DFT results

orthorhombic Hf0.5Zr0.5O2(100) on amorphous SiO2, Zr atom (bonded to 1 N at 2.02 Å and 7 O at 2.12 to 2.54 Å; bonded to the added N; 1.4 Å into the orthorhombic Hf0.5Zr0.5O2 from the interface) at an O vacancy with added N (charge +1; 0.6 Å into the orthorhombic Hf0.5Zr0.5O2 from the interface) in a stack; r2SCAN ΔSCF on HSE06 geometries (remark: atoms' shifts narrowly missed their lab check; one small model of the interface; the alloy is an ordered stand-in; includes a wider rearrangement of the stack); Zr 3d core-level shift relative to the same atom in the defect-free structure: 0.05 eV
wurtzite AlN in P63mc, Mg on Al's site next to Zr on Al's site, charge 0, atom: Zr with 5 N at 1.99 to 2.90 Å, part of the defect; PBEsol ΔSCF on r2SCAN geometries (remark: such values missed their lab check, which had only other elements); Zr 3d binding energy minus that of zirconium substituting for aluminum in charge state +1: -0.62 eV
bilayer of a-ZrO2 on top of a-Al2O3, Zr atom (bonded to 6 O at 2.04 to 2.31 Å; 2.5 Å from the defect's centre; 4.1 Å into the amorphous ZrO2 from the interface) at an O vacancy (charge +2; 5.6 Å into the amorphous ZrO2 from the interface) in a stack; HSE06 ΔSCF (remark: atoms' shifts narrowly missed their lab check; one small model of the interface; includes a wider rearrangement of the stack); Zr 3d core-level shift relative to the same atom in the defect-free structure: 0.19 eV